DFT results

a Fe9 Mn3 Si4(1 1 1) slab (Amm2) was studied in r2SCAN meta-GGA, where its surface energy equals 1.8 J/m2. Within r2SCAN meta-GGA, B10 Ir2 Nb7 (Cmmm) is found to have a volume of 11 Å³/atom. Mg3Ta2Mo2Si2N10 (P-3m1) (no spin) was studied in r2SCAN meta-GGA, where its volume equals 10 Å³/atom. Cs1 Sc1 Te4 (I41/a) was studied in r²SCAN+rVV10, where its density equals 4.60 g/cm³, its energy above competing phases equals 252 meV/atom and its cohesive energy equals 3.26 eV/atom. Within HSE06 hybrid DFT, Nb2 O7 Sn2 (P1) is found to have a theoretical least direct gap of 2.06 eV. Within HSE06 hybrid DFT, ThCu2P2 (P-3m1) is found to have a theoretical least direct gap of 0.96 eV and a theoretical band gap with spin-orbit coupling of 0.32 eV. Within r²SCAN+rVV10, Bi1 Ca3 I3 (I4132) is found to have a density of 4.56 g/cm³, an energy above competing phases of -13 meV/atom and a cohesive energy of 3.53 eV/atom. N1 O2 Sm1 Ti1 (Pc) was studied in HSE06 hybrid DFT (remark: 4f levels left out), where its theoretical band gap equals 3.0 eV.